DFT results

Formula, System, Functional, Remark, Result
clean AlN(10-10) surface, "reaction InCH3(g) → InCH3* (adsorption of a growth species), surface cell area 1.23 nm²", RPBE//r2SCAN+rVV10, not checked against measurements, ΔE_ads (negative when energetically favorable) -1.37 eV
AlMe3 adsorbed on bare monoclinic WO3(001), 0.92 intact molecules per nm², r2SCAN+rVV10, "not checked against measurements; the gap nearly closes, so it's sensitive to the cell and method; at best metastable, as a reacted form is lower in r2SCAN+rVV10", E(adsorbate/surface) − E(surface) − ½E(Al2Me6) -0.72 eV
AlMe2Cl adsorbed on bare monoclinic ZrO2(-111), "coverage 0.75 per nm², intact", r2SCAN+rVV10, not checked against measurements, adsorption energy referenced to ½ [Me2AlCl]2 -2.12 eV
AlMe3 adsorbed on amorphous Ta2O5 with 4.7 OH per nm², 0.79 intact molecules per nm², HSE06-D3//r2SCAN+rVV10, "not checked against measurements; one small patch, and a learned potential made the glass; the surface is metastable, as it has a lower form", E(adsorbate/surface) − E(surface) − ½E(Al2Me6) -1.36 eV